compound; symmetry; functional; electronic density of states near the Fermi level (within about 0.4 eV) [states/eV per atom]
α-Ti; P63/mmc; WC; 1.288
BaSr3ZnAu; Pmm2; AM05; 1.133